Task: estimate the r²SCAN result for neutral In on the Ga site (InGa) in La₃In₃Ga (P-1) (28-atom cell).
Answer: mean radial shift ⟨Δr⟩ of the defect's first neighbours (negative if inward) 0.066 angstrom and largest atomic shift in the host crystal 0.144 angstrom

Q: What does GGA-PBEsol give for a neutral O vacancy (VO) in NpOSe (P4/nmm) (24-atom cell)?
A: The mean radial shift ⟨Δr⟩ of the defect's first neighbours (negative if inward) is 0.099 angstrom and the largest atomic shift in the host crystal is 0.111 angstrom.

Q: What does r²SCAN give for neutral Sn on the Ge site (SnGe) (next to 1 Ge, 1 Si and 2 Sn) in SnGe₅Si₈ (Cm) (28-atom cell)?
A: The mean radial shift ⟨Δr⟩ of the defect's first neighbours (negative if inward) is 0.129 angstrom and the largest atomic shift in the host crystal is 0.152 angstrom.

Q: What does r²SCAN give for neutral As on the Sb site (AsSb) (next to 4 In) in ordered In₀.₅Al₀.₅As₀.₅Sb₀.₅ (P3m1) (32-atom cell)?
A: The mean radial shift ⟨Δr⟩ of the defect's first neighbours (negative if inward) is -0.120 angstrom and the largest atomic shift in the host crystal is 0.146 angstrom.

Q: What does r²SCAN give for a neutral Nb vacancy (VNb) (site 2 of 5) in Nb₁₄WZn (P4/mmm) (32-atom cell)?
A: The mean radial shift ⟨Δr⟩ of the defect's first neighbours (negative if inward) is -0.130 angstrom and the largest atomic shift in the host crystal is 0.157 angstrom.

Q: What does r²SCAN give for a neutral Cs vacancy (VCs) (site 1 of 2) in Cs₂AcLaS₄ (P2/m) (32-atom cell)?
A: The mean radial shift ⟨Δr⟩ of the defect's first neighbours (negative if inward) is 0.058 angstrom and the largest atomic shift in the host crystal is 0.150 angstrom.

Task: estimate the r²SCAN result for a neutral Zr-on-In antisite in Zr4InC2S (P-6m2) (32-atom cell).
Answer: mean radial shift ⟨Δr⟩ of the defect's first neighbours (negative if inward) 0.004 angstrom and largest atomic shift in the host crystal 0.039 angstrom

Q: What does r²SCAN give for a neutral Si vacancy (site 1 of 5) in Ge10Si5C (P1) (32-atom cell)?
A: The mean radial shift ⟨Δr⟩ of the defect's first neighbours (negative if inward) is -0.157 angstrom and the largest atomic shift in the host crystal is 0.600 angstrom.